Calculated properties

crystal  symmetry  system  theory  remark  binding energy of interstitial fluorine to the vacancy excluding ZPE (positive for attraction) [eV]  ZPE-corrected binding energy of interstitial fluorine to the vacancy (positive for attraction) [eV]
trigonal V2N (divanadium nitride)  P-31m  bound F–vacancy pair, with the vacancy on the N site,, lowest-energy N site, F coordinated to 6 V  r²SCAN  not checked against measurements  1.03  1.02
hexagonal VSi2 (vanadium disilicide)  P6222  bound F–vacancy pair, with the vacancy on the Si site,, F coordination: 2 V + 4 Si  r²SCAN  not checked against measurements  3.10  3.13
cubic CoSi2 (cobalt disilicide)  Fm-3m  bound F–vacancy pair, with the vacancy on the Co site,, F coordinated by 2 Si  r²SCAN  not checked against measurements  1.26  1.26
hexagonal MoP (molybdenum phosphide)  P-6m2  bound F–vacancy pair, with the vacancy on the Mo site,, F coordination: 2 Mo + 4 P  r²SCAN  not checked against measurements  1.97  1.99